Task: estimate the r²SCAN+rVV10 result for Sr2MgAsP (#36).
Answer: bulk over shear modulus 1.54, longitudinal sound speed 4.88 km/s, transverse sound speed 2.88 km/s, mean sound speed 3.19 km/s, Debye temperature 314 K and minimum lattice thermal conductivity 0.65 W/(m K)